Simulation summary

| compound | symmetry | system | functional | remark | E_form [eV] |
|---|---|---|---|---|---|
| In5SnSb3Te | P1 | neutral Sb-on-In antisite (site 4 of 5), 30-atom cell, from the pure elements | HSE06 | doubtful: it includes the strain energy of another functional's geometry | 1.3 |
| hexagonal Laves phase Be₂W | - | V_{Be} (q = 0) center (site 1 of 2), 36-atom supercell, W-rich conditions | r2SCAN | - | 2.6 |
| KLaIn2Cl6 | R3 | neutral Cl vacancy (site 2 of 2), 30-atom cell, from the pure elements | LDA | doubtful: it includes the strain energy of another functional's geometry | 4.2 |
| ordered Ge₀.₂₅Si₀.₇₅ | #115 | V_{Ge} (q = 0) center (site 1 of 2), 48-atom supercell, Si-rich conditions | r2SCAN | doubtful: a label or description may not fit the structure that was computed | 3.2 |
| Cd2Zn5S7 | R3m | neutral H interstitial, 42-atom cell, from the pure elements | HSE06 | doubtful: it includes the strain energy of another functional's geometry | 2.6 |
| Hf5Ta2C7 | C2/m | neutral C vacancy (site 4 of 4), 42-atom cell, from the pure elements | PBEsol | - | 1.1 |
| NbPd14Al | P4/mmm | neutral Nb-on-Pd antisite (site 5 of 5), 32-atom cell, from the pure elements | MACE-MPA-0 (machine-learned potential) | - | -1.3 |
| Ca₈Bi₅S | #82 | V_{Ca} (q = 0) center (9-fold site), relative to the pure elements, supercell of 28 atoms | r2SCAN | - | 2.5 |